Calculated properties

| formula | space group | theory | result | experiment |
|---|---|---|---|---|
| Be4B | P4/nmm | DFT (PBEsol) | formation energy per atom -0.01 eV/atom | formation enthalpy -18.8 kcal/mol (298 K) |
| ZnCr2O4 | Fd-3m | revPBE | spin moment at the Cr site 2.38 μ_B | - |
| F3 In1 | #167 | vdW-DF2 | formation energy per atom -2.66 eV/atom | formation enthalpy -1189 kJ/mol |
| triclinic Ag$_{2}$Mo$_{2}$O$_{7}$ | - | DFT (r2SCAN) | binding energy per atom relative to free atoms 4.95 eV/atom | - |
| Al1 La1 | #63 | LAK | V/N 27.7 Å³ per atom | - |
| Cl2 Hg1 | #62 | DFT (r2SCAN) | formation energy per atom -0.80 eV/atom | formation enthalpy -55 kcal/mol (Cl2 Hg1 type, 298 K) |
| rutile-type NiF$_{2}$ | - | MS2 | spin moment at the Ni site 1.69 μ_B | ordered moment 2 μB (tetragonal, for Ni, 23 K) |
| uvarovite (Ca$_{3}$Cr$_{2}$Si$_{3}$O$_{12}$) | - | vdW-DF-cx | isotropic modulus of rigidity 88.8 GPa; E (polycrystalline average) 224 GPa; isotropic Poisson's ratio 0.260; elastic constant C$_{11}$ 294 GPa; elastic constant C$_{12}$ 85.5 GPa; elastic constant C$_{13}$ 85.5 GPa | shear modulus 92 GPa (uvarovite, garnet, single crystal, 298 K), C11 304 GPa (uvarovite, garnet, single crystal, 298 K), C12 91 GPa (uvarovite, garnet, single crystal, 298 K) |